DFT (PBEsol) run on Ga₃AlAs₃Sb (Amm2) (remark: doubtful: the gap is so narrow that the bands may be inverted) finished: hole conductivity effective mass (directional harmonic mean) = 0.067 m_0